{"formula": "Ba3CaPdO6", "sg": "R-3c", "xc": "DFT-r2SCAN", "ab-plane effective electron mass [m0]": 6.1, "electron effective mass along [001] [m0]": 4.5}